Simulation summary

* uncovered TiN(100) compared with amorphous SiO2 having an OH density of 4.1 nm⁻², initial uptake of tricarbonyl(trimethylenemethane)ruthenium with no inhibitor, precursor at 10 Pa: transition-state theory on rev-vdW-DF2//r2SCAN+rVV10 (no better than guessing on published processes) (remark: this method missed its lab check on sticking probabilities; first steps on ideal surfaces, not a film's selectivity; one patch of a glass that a learned potential made; the limits are for a further step that takes 1 s or no time; the reference surface relaxed to a lower form; the slab has a lower form; this approach missed its lab check on selectivity) lower limit of log10 of the uptake rate on TiN(100) over that on SiO2 (150 °C) 2.6, lower limit of log10 of the uptake rate on TiN(100) over that on SiO2 (250 °C) -0.4, lower limit of log10 of the uptake rate on TiN(100) over that on SiO2 (350 °C) -2.2, upper limit of log10 of the uptake rate on TiN(100) over that on SiO2 (150 °C) 7.3, upper limit of log10 of the uptake rate on TiN(100) over that on SiO2 (250 °C) 7.9, upper limit of log10 of the uptake rate on TiN(100) over that on SiO2 (350 °C) 8.5